DFT results

WC run on Y2IrGa3 (Cm) (remark: doubtful: it includes the strain energy of another functional's geometry) finished: formation energy = -0.8 eV per atom
OFR2 run on HfZrTiSe6 (Cm) (remark: doubtful: it includes the strain energy of another functional's geometry) finished: formation energy = -1.4 eV per atom